At the optPBE-vdW level, Bi6O8S [R-3] shows an electron effective mass of 0.40 electron masses. According to GGA-PBEsol, MgAl2GeN4 [I-42m] has an electron effective mass of 0.33 electron masses. According to GGA-PBEsol, Mg4HfGeO8 [F-43m] has an electron effective mass of 0.34 electron masses. According to MGGAC, CoAsO4 [C2/m] has an electron effective mass of 1.17 electron masses. According to r²SCAN, InGa4As5 [R3m] has an electron effective mass of 0.04 electron masses. According to r2SCAN+rVV10, AuAs3O8 [C2/m] has an electron effective mass of 0.64 electron masses. According to r2SCAN+D3(BJ), SiSe2O6 [P2_1/c] (remark: doubtful) has an electron effective mass of 1.44 electron masses. According to BLYP, Sr3BeN2O [P4/mmm] has an electron effective mass of 0.30 electron masses. According to MS0, FrRb2Ag3As2 [R-3m] has an electron effective mass of 0.32 electron masses. According to DFT-LDA, Cu2B2SSe3 [C2] has an electron effective mass of 0.41 electron masses. According to DFT-LDA, TlGaAl3As5 [Imm2] has an electron effective mass of 0.05 electron masses. At the GAM level, CsKS [P4_2/mmc] shows an electron effective mass of 0.36 electron masses. At the HSE06+D3(BJ) level, BiAs3S2Te4 [R3m] shows an electron effective mass of 0.11 electron masses. According to HSE06+D3(BJ), MgAlBF8 [Cm] has an electron effective mass of 0.62 electron masses. At the EV93 level, Be2SnSiP4 [I-4] shows an electron effective mass of 0.35 electron masses. At the PBEsol+D3 level, Ag3SF [R3] shows an electron effective mass of 0.48 electron masses. According to vdW-DF2, NaSr2CsCl6 [R3] has an electron effective mass of 0.43 electron masses. At the SCAN+rVV10 level, Zn2ZrO4 [C2/m] shows an electron effective mass of 0.38 electron masses. At the vdW-DF-C09 level, ZnAl4P4S [R3m] shows an electron effective mass of 0.35 electron masses. According to r²SCAN, Rb2SeCl4Br2 [I4/mmm] has an electron effective mass of 0.51 electron masses. According to r²SCAN, InPO2S2 [P1] has an electron effective mass of 0.55 electron masses. According to GGA-PBEsol, MnPtBr6 [R-3] (remark: not the ground state) has an electron effective mass of 1.08 electron masses. According to optB88-vdW, BiGaTe3 [Cmc2_1] (remark: doubtful) has an electron effective mass of 0.29 electron masses. According to r²SCAN, Sr2AuP [R-3m] has an electron effective mass of 0.27 electron masses.